Simulation summary

[rMS-RPBEl] La2SnGe2 (space group P4/mbm): density of states within about 0.4 eV of the Fermi energy = 0.446 states/eV per atom